{"formula": "Cs2UI6 (cesium uranium iodide)", "sg": "P-3m1, no. 164", "xc": "PBEsol+SOC", "magnetic moment [μB per atom]": 0.18}
{"formula": "CuZn2P2O8", "sg": "P-1, no. 2", "case": "ε_biax = -3.6% in the (100) plane", "xc": "HSE06", "magnetic moment [μB per atom]": 0.08}